Computed values

When a Ga atom (neighbours O at 1.83, 1.90, 1.91 and 1.94 Å; H at 1.74 Å; nearest metal In at 3.08 Å; 1.74 Å from the defect) at an O vacancy holding one H (charge +1; as H on metal; the missing O was bonded to 2 In and 2 Ga; nearest metals In at 2.1 Å, Ga at 2.2 Å, Ga at 2.4 Å, In at 2.5 Å and Zn at 2.9 Å) in a-In–Ga–Zn–O with cation ratio In:Ga:Zn = 2:3:1 is calculated with LAK ΔSCF on r²SCAN geometries (remark: not checked against measurements; a learned potential made the glass; without the cell's charged background, about 0.2 eV higher per unit of positive charge), the core-electron binding energy shift ΔCEBE of Ga 2p from the Ga mean in the defect-free film is -0.18 eV.
When a Ga atom (bonded to 4 O at 1.82 to 1.90 Å; 3.8 Å from the defect's centre; 2.8 Å into the amorphous InGaZnO4 from the interface) at interstitial O (charge 0; 6.2 Å into the amorphous InGaZnO4 from the interface) in a stack of amorphous SiO2 on amorphous InGaZnO4 is calculated with r²SCAN ΔSCF on HSE06 geometries (remark: atoms' shifts narrowly missed their lab check; one small model of the interface; includes a wider rearrangement of the stack; atoms move off their sites), the Ga 2p XPS peak shift toward higher binding energy from the average position inside the amorphous InGaZnO₄ before the defect is introduced is -0.05 eV.
We ran HSE06 ΔSCF on r²SCAN geometries on a Ga atom (with a share of the trapped electrons; neighbours O at 1.84, 1.87 and 1.88 Å; nearest metal In at 2.64 Å; 1.71 Å from the defect) at an O vacancy with one H 2.3 Å away (charge -1; as H on metal; the missing O was bonded to 1 In and 2 Ga; the metals nearest to the vacant site are Ga at 1.7 Å, In at 1.7 Å, Ga at 2.2 Å, Zn at 3.2 Å and In at 3.2 Å) in a-In–Ga–Zn–O with cation ratio In:Ga:Zn = 2:1:1 (remark: not checked against measurements; a learned potential made the glass; it may ionize in a larger cell; metals trap two of the electrons, and in HSE06 such forms are almost never as stable as charge +1; without the cell's charged background, about 0.2 eV higher per unit of positive charge) and found that its core-electron binding energy shift ΔCEBE of Ga 2p from the Ga mean in the defect-free film is -0.36 eV.
We ran HSE06 ΔSCF on a Ga atom (bonded to 1 H at 1.60 Å and 3 O at 1.81 to 1.88 Å; bonded to the added H; 0.6 Å into the β-Ga2O3 from the interface) at interstitial H (charge -1; 1.1 Å into the β-Ga2O3 from the interface) in a stack of amorphous SiO2 on β-Ga2O3(-201) (remark: atoms' shifts narrowly missed their lab check; one small model of the interface; includes a wider rearrangement of the stack; a lower structure may be missing) and found that its Ga 2p CLS vs. the same atom with the defect absent is -0.99 eV.
When a Ga atom (bonded to 3 N at 2.01 to 2.03 Å; 1.8 Å from the defect's centre; 5.8 Å into the Al0.25Ga0.75N from the interface at the metal face (0001) of Al0.25Ga0.75N) at an N vacancy (charge 0; spin moment 1 μB; 5.8 Å into the Al0.25Ga0.75N from the interface at the N face (000-1) of Al0.25Ga0.75N) in a stack of Si₃N₄/Al₀.₂₅Ga₀.₇₅N structure with polar interfaces is calculated with PBEsol ΔSCF on HSE06 geometries (remark: atoms' shifts narrowly missed their lab check; one small model of the interface; the mean of any spin-split line), the Ga 2p binding energy shift referenced to the average in the interior of defect-free Al₀.₂₅Ga₀.₇₅N is -0.61 eV.
We ran r²SCAN ΔSCF on a Ga atom (with a share of the trapped electrons; neighbours O at 1.83, 1.83 and 1.96 Å; nearest metal In at 2.63 Å; 1.67 Å from the defect) at an O vacancy with one H 3.9 Å away (charge -1; as H on metal; the missing O was bonded to 1 In and 2 Ga; the metals nearest to the vacant site are In at 1.4 Å, Ga at 1.7 Å, Zn at 2.2 Å, Ga at 2.8 Å and Zn at 3.6 Å) in amorphous In-Ga-Zn oxide (In:Ga:Zn = 1:2:1) (remark: not checked against measurements; a learned potential made the glass; metals trap two of the electrons, and in HSE06 such forms are almost never as stable as charge +1; without the cell's charged background, about 0.2 eV higher per unit of positive charge) and found that its core-electron binding energy shift ΔCEBE of Ga 2p from the Ga mean in the defect-free film is -0.50 eV.
When a Ga atom (bonded to 1 O at 1.87 Å and 3 N at 1.92 to 2.07 Å; 2.7 Å from the defect's centre; 1.6 Å into the GaN from the interface) at an N vacancy with added 2 H (charge +1; 0.3 Å into the amorphous SiO2 from the interface) in a stack of SiO₂-covered GaN(1-100) is calculated with HSE06 ΔSCF (remark: atoms' shifts narrowly missed their lab check; one small model of the interface; atoms move off their sites; a lower structure may be missing), the Ga 2p binding energy shift referenced to the average in the interior of defect-free GaN is 1.00 eV.
When the Hᵢ-Hᵢ complex in cubic GaP (charge 0, atom: Ga with 4 P at 2.35 to 2.40 Å, 2.2 Å from the defect) is calculated with r²SCAN ΔSCF (remark: such values missed their lab check, which had only other elements; one k-point can split like atoms by about 0.3 eV), the Ga 2p core-electron binding energy shift (ΔCEBE) relative to the pristine lattice is 0.02 eV, the initial-state Ga 2p binding-energy shift with respect to the pristine crystal is 0.01 eV and the final-state contribution to the Ga 2p core-level shift relative to the perfect crystal is 0.01 eV.
We ran LAK ΔSCF on r²SCAN geometries on a Ga atom (neighbours O at 1.81, 1.86 and 1.93 Å; H at 1.58 Å; nearest metal Ga at 3.18 Å; 1.58 Å from the defect) at an O vacancy holding one H (charge -1; as H on metal; the missing O was bonded to 2 In and 1 Ga; nearest metals Ga at 1.6 Å, In at 2.4 Å, In at 2.5 Å, Ga at 3.2 Å and Ga at 3.4 Å) in indium gallium oxide (amorphous, 1 In per 2 Ga) (remark: not checked against measurements; a learned potential made the glass; metals trap two of the electrons, and in HSE06 such forms are almost never as stable as charge +1; includes a lasting rearrangement of the glass; without the cell's charged background, about 0.2 eV higher per unit of positive charge) and found that its core-electron binding energy shift ΔCEBE of Ga 2p from the Ga mean in the defect-free film is 0.11 eV.
When a Ga atom (with a share of the trapped electrons; neighbours O at 1.88, 1.95 and 1.97 Å; nearest metal Ga at 2.41 Å; 2.88 Å from the defect) at interstitial H (charge -1; as a hydroxyl; nearest metals Ga at 2.5 Å, Zn at 2.5 Å, Ga at 2.6 Å, Ga at 2.7 Å and Ga at 2.9 Å) in gallium zinc oxide (amorphous, 5 Ga per 1 Zn) is calculated with r²SCAN ΔSCF (remark: not checked against measurements; a learned potential made the glass; metals trap two of the electrons; without the cell's charged background, about 0.2 eV higher per unit of positive charge), the core-electron binding energy shift ΔCEBE of Ga 2p from the Ga mean in the defect-free film is -0.40 eV.
When a Ga atom (neighbours O at 1.80, 1.86, 1.87 and 1.89 Å; nearest metal Ga at 3.02 Å) in amorphous Ga-Zn oxide (Ga:Zn = 2:1) (defect-free, quenched sample 6) is calculated with LAK ΔSCF on r²SCAN geometries (remark: not checked against measurements; a learned potential made the glass), the core-electron binding energy shift ΔCEBE of Ga 2p from the Ga mean in the defect-free film is 0.08 eV.
We ran LAK ΔSCF on r²SCAN geometries on a Ga atom (with a share of the trapped electrons; neighbours O at 1.91 and 1.93 Å; nearest metal Zn at 2.57 Å; 2.3 Å from the defect) at an O vacancy holding one H (charge -1; as H on metal; the missing O was bonded to 1 Ga and 3 Zn; nearest metals Zn at 1.8 Å, Zn at 1.9 Å, Ga at 2.3 Å, Zn at 2.4 Å and Zn at 3.3 Å) in gallium zinc oxide (amorphous, 1 Ga per 2 Zn) (remark: not checked against measurements; a learned potential made the glass; metals trap two of the electrons, and in HSE06 such forms are almost never as stable as charge +1; includes a lasting rearrangement of the glass; without the cell's charged background, about 0.2 eV higher per unit of positive charge) and found that its core-electron binding energy shift ΔCEBE of Ga 2p from the Ga mean in the defect-free film is 0.14 eV.
When a Ga atom (neighbours O at 1.91, 1.92, 1.96 and 1.98 Å; H at 1.66 Å; nearest metal Zn at 2.84 Å; 1.66 Å from the defect) at interstitial H (charge -1; as H on metal; nearest metals Ga at 1.7 Å, Zn at 1.8 Å, Zn at 2.3 Å, Ga at 2.4 Å and Ga at 3.5 Å) in a-In–Ga–Zn–O with cation ratio In:Ga:Zn = 1:1:2 is calculated with r²SCAN ΔSCF (remark: not checked against measurements; a learned potential made the glass; usually not the lowest form at this charge; without the cell's charged background, about 0.2 eV higher per unit of positive charge), the core-electron binding energy shift ΔCEBE of Ga 2p from the Ga mean in the defect-free film is -0.20 eV.
When a Ga atom (bonded to 5 O at 1.90 to 2.08 Å; 2.1 Å from the defect's centre; 7.0 Å into the β-Ga2O3 from the other interface) at an O vacancy (charge 0; 6.0 Å into the β-Ga2O3 from the interface) in a stack of amorphous Al2O3 on β-Ga2O3(-201) is calculated with PBEsol ΔSCF on HSE06 geometries (remark: atoms' shifts narrowly missed their lab check; one small model of the interface; the glass has partly ordered), the Ga 2p XPS binding-energy shift relative to the mean peak position in defect-free β-Ga₂O₃ is -0.03 eV, the initial-state part of the Ga 2p shift (relative to the mean line inside the β-Ga2O3 without the defect) is 0.29 eV and the final-state (screening) part of the Ga 2p shift (relative to the mean line inside the β-Ga2O3 without the defect) is -0.32 eV.
We ran r²SCAN ΔSCF on a Ga atom (with a share of the trapped electrons; neighbours O at 1.81, 1.86 and 1.88 Å; nearest metal Zn at 2.60 Å; 1.24 Å from the defect) at an O vacancy (charge 0; the missing O was bonded to 2 Ga and 1 Zn; nearest metals Ga at 1.2 Å, Ga at 1.6 Å, Zn at 2.1 Å, Zn at 2.8 Å and Ga at 3.2 Å) in amorphous Ga-Zn oxide (Ga:Zn = 1:1) (remark: not checked against measurements; a learned potential made the glass) and found that its core-electron binding energy shift ΔCEBE of Ga 2p from the Ga mean in the defect-free film is -0.33 eV.
When a Ga atom (neighbours O at 1.89, 1.93, 1.93 and 2.14 Å; H at 1.65 Å; nearest metal Ga at 2.89 Å; 1.65 Å from the defect) at an O vacancy holding one H (charge +1; as H on metal; the missing O was bonded to 1 In and 2 Ga; nearest metals Ga at 2.0 Å, In at 2.1 Å, Ga at 3.0 Å, Ga at 3.1 Å and Ga at 3.6 Å) in indium gallium oxide (amorphous, 1 In per 5 Ga) is calculated with LAK ΔSCF on r²SCAN geometries (remark: not checked against measurements; a learned potential made the glass; without the cell's charged background, about 0.2 eV higher per unit of positive charge), the core-electron binding energy shift ΔCEBE of Ga 2p from the Ga mean in the defect-free film is 0.84 eV.
We ran LAK ΔSCF on r²SCAN geometries on a Ga atom (with a share of the trapped electrons; neighbours O at 1.89, 1.92 and 1.93 Å; nearest metal Zn at 2.37 Å; 3.08 Å from the defect) at an O vacancy holding one H (charge -1; as H on metal; the missing O was bonded to 2 Ga and 2 Zn; nearest metals Zn at 1.8 Å, Zn at 2.2 Å, Ga at 2.7 Å, Ga at 3.1 Å and Ga at 3.4 Å) in a-In–Ga–Zn–O with cation ratio In:Ga:Zn = 1:3:6 (remark: not checked against measurements; a learned potential made the glass; it may ionize in a larger cell; metals trap two of the electrons, and in HSE06 such forms are almost never as stable as charge +1; without the cell's charged background, about 0.2 eV higher per unit of positive charge) and found that its core-electron binding energy shift ΔCEBE of Ga 2p from the Ga mean in the defect-free film is -0.71 eV.
We ran LAK ΔSCF on r²SCAN geometries on a Ga atom (with a share of the trapped electrons; neighbours O at 1.88, 1.94 and 1.96 Å; nearest metal Ga at 2.59 Å; 1.41 Å from the defect) at an O vacancy (charge 0; the missing O was bonded to 3 Ga and 1 Zn; nearest metals Ga at 1.4 Å, Ga at 1.8 Å, Ga at 2.4 Å, Zn at 2.5 Å and Ga at 3.7 Å) in a-In–Ga–Zn–O with cation ratio In:Ga:Zn = 1:4:1 (remark: not checked against measurements; a learned potential made the glass) and found that its core-electron binding energy shift ΔCEBE of Ga 2p from the Ga mean in the defect-free film is -0.77 eV.
We ran LAK ΔSCF on r²SCAN geometries on a Ga atom (with a share of the trapped electrons; neighbours O at 1.89 and 2.03 Å; H at 1.70 Å; nearest metal In at 2.64 Å; 1.53 Å from the defect) at an O vacancy holding one H (charge -1; as H on metal; the missing O was bonded to 3 In and 1 Ga; nearest metals Ga at 1.5 Å, In at 2.4 Å, In at 2.4 Å, In at 2.5 Å and Ga at 3.6 Å) in indium gallium oxide (amorphous, 1 In per 1 Ga) (remark: not checked against measurements; a learned potential made the glass; it may ionize in a larger cell; metals trap two of the electrons, and in HSE06 such forms are almost never as stable as charge +1; without the cell's charged background, about 0.2 eV higher per unit of positive charge) and found that its core-electron binding energy shift ΔCEBE of Ga 2p from the Ga mean in the defect-free film is -0.22 eV.
When the point defect Cd_Ga in CuAu-I ordered InGaAs₂ (In and Ga in alternate (001) planes (the real alloy is mostly random), charge -1, atom: Ga with 4 As at 2.42 to 2.49 Å, 4.2 Å from the defect) is calculated with HSE06 ΔSCF on r²SCAN geometries (remark: such values missed their lab check, which had only other elements; one k-point can split like atoms by about 0.3 eV), the Ga 2p core-electron binding energy shift (ΔCEBE) relative to the pristine lattice is -0.28 eV.
When the Cuᵢ-Ga_Si complex in alpha-quartz SiO₂ (charge 0, atom: Ga with 4 O at 1.77 to 1.87 Å, part of the defect) is calculated with PBEsol ΔSCF on r²SCAN geometries (remark: such values missed their lab check, which had only other elements), the Ga 2p BE shift referenced to the gallium-on-silicon defect with charge -1 is 1.39 eV.
When a Ga atom (neighbours O at 1.89, 1.93, 1.96 and 2.01 Å; H at 1.66 Å; nearest metal Ga at 2.68 Å; 1.66 Å from the defect) at interstitial H (charge -1; as H on metal; nearest metals Ga at 1.7 Å, Ga at 1.9 Å, Ga at 2.8 Å, Ga at 3.2 Å and Ga at 3.3 Å) in amorphous Ga2O3 is calculated with HSE06 ΔSCF on r²SCAN geometries (remark: not checked against measurements; a learned potential made the glass; usually not the lowest form at this charge; without the cell's charged background, about 0.2 eV higher per unit of positive charge), the core-electron binding energy shift ΔCEBE of Ga 2p from the Ga mean in the defect-free film is -0.49 eV.
We ran PBEsol ΔSCF on HSE06 geometries on a Ga atom (bonded to 1 F at 1.79 Å, 1 O at 1.89 Å and 2 As at 2.45 to 2.54 Å; bonded to the added F; 0.6 Å into the In0.5Ga0.5As from the interface) at a Ga dangling bond (backed by two As and one O) with added F (charge 0; 0.1 Å into the In0.5Ga0.5As from the interface) in a stack of Al₂O₃ film on a cation-terminated (001) In₀.₅Ga₀.₅As substrate (remark: atoms' shifts narrowly missed their lab check; one small model of the interface; the alloy is an ordered stand-in) and found that its Ga 2p CLS vs. the same atom with the defect absent is 0.21 eV, its initial-state component of the Ga 2p CLS vs. the same atom in the defect-free cell is -0.08 eV and its core-hole screening contribution to the Ga 2p shift with respect to the same atom in the absence of the defect is 0.29 eV.
When the S_N-Li_Ga complex in wurtzite GaN (charge -1, atom: Ga with 3 N at 1.92 to 1.93 Å and 1 S at 2.22 Å, 2.2 Å from the defect) is calculated with HSE06 ΔSCF on r²SCAN geometries (remark: such values missed their lab check, which had only other elements), the Ga 2p core-electron binding energy shift (ΔCEBE) relative to the pristine lattice is -0.07 eV.